First-principles data

BaZrTe6 (Amm2), neutral Te vacancy (site 1 of 6), 32-atom cell / LDA / density of states within about 0.4 eV of the Fermi level 0.406 states/eV per atom
PtPd3SiGe3 (Pm), neutral Si vacancy defect (v(Si)), 32-atom cell / PBE / density of states within about 0.4 eV of the Fermi level 0.288 states/eV per atom
Fe2Ni2AuCu (Pm), substitutional Zn on the Au site (Zn(Au)), 25% Zn / AM05 / density of states within about 0.4 eV of the Fermi level 0.881 states/eV per atom / spin polarisation near the Fermi level -55.25 % / net spin moment of the cell 25.87 μB / largest spin moment on one atom 2.641 μB
Ti4C3 (R-3m), Hg substituting for Ti (site 2 of 2), 1 in 16 / PBE (remark: doubtful) / density of states within about 0.4 eV of the Fermi level 0.586 states/eV per atom